Simulation summary

β-Si3N4(0001) with 6.0 OH and 6.0 NH per nm², carrying the product of O-H* + MoOF4 → O-MoOF3* + HF, reaction MoOF3* + H2 → MoHF3(OH)*, 1.50 nm² periodic slab, gas held at 10 Pa by transition-state theory on r2SCAN+rVV10 (remark: not checked against measurements; the precursor's own reaction is doubtful; the product can fall back, so it assumes a further step that takes 1 s; the slab has a lower form; with estimated vibrations) -> log10 of the net turnover frequency in s⁻¹ at 150 °C, neglecting competing reactions -26.9, log10 of the net turnover frequency in s⁻¹ at 250 °C, neglecting competing reactions -24.0, log10 of the net turnover frequency in s⁻¹ at 350 °C, neglecting competing reactions -22.1, log10 of the net turnover frequency in s⁻¹ at 450 °C, neglecting competing reactions -20.6
amorphous HfO2 with 6.7×10¹⁴ OH/cm², reaction [C2H3O2]* + Hf(MeCp)2Me(OMe) → Me* + [C2H3O2]Hf(MeCp)2(OMe)* (Hf(MeCp)2Me(OMe) = methoxo(methyl)bis(methylcyclopentadienyl)hafnium) at a full inhibitor layer of acetic acid (bound by AcOH + OH* → C2H3O2* + H2O; 6.7 per nm²), 1.19 nm² periodic slab, gas held at 10 Pa by transition-state theory on HSE06-D3(BJ)//r2SCAN+rVV10 (remark: not checked against measurements; one patch of a glass that a learned potential made; other bonds change too; the product can fall back, so it assumes a further step that takes 1 s; with estimated vibrations) -> log10 of the net turnover frequency in s⁻¹ at 150 °C, neglecting competing reactions -28.4, log10 of the net turnover frequency in s⁻¹ at 250 °C, neglecting competing reactions -26.2, log10 of the net turnover frequency in s⁻¹ at 350 °C, neglecting competing reactions -24.8
pristine Ru(0001), reaction Hthd → thd* + H* (by O-H scission; Hthd = 2,2,6,6-tetramethyl-3,5-heptanedione (enol)), 1.57 nm² periodic slab, gas held at 10 Pa by transition-state theory on rev-vdW-DF2//r2SCAN+rVV10 (remark: this method missed its lab check on sticking probabilities; with estimated vibrations) -> log10 of the net turnover frequency in s⁻¹ at 150 °C, neglecting competing reactions 4.3, log10 of the net turnover frequency in s⁻¹ at 250 °C, neglecting competing reactions 4.2, log10 of the net turnover frequency in s⁻¹ at 350 °C, neglecting competing reactions 4.2, log10 of the net turnover frequency in s⁻¹ at 450 °C, neglecting competing reactions 4.2
bare Mo(110), reaction MoOCl4 → MoOCl3* + Cl* at a full inhibitor layer of butanal (bound by butanal → C4H7O* + ½ H2; 5.9 per nm²), 1.54 nm² cell, gas at 10 Pa by transition-state theory on rev-vdW-DF2//r2SCAN+rVV10 (remark: not checked against measurements; an unconfirmed saddle; each molecule is taken to wait as the bound ion; the adsorbed precursor is ionized, so this holds only at about one per cell; the inhibitors move aside, over an unknown barrier; the product can fall back, so it assumes a further step that takes 1 s; with estimated vibrations) -> log10 of the net turnover frequency in s⁻¹ at 250 °C, neglecting competing reactions -10.0, log10 of the net turnover frequency in s⁻¹ at 400 °C, neglecting competing reactions -9.2, log10 of the net turnover frequency in s⁻¹ at 550 °C, neglecting competing reactions -10.0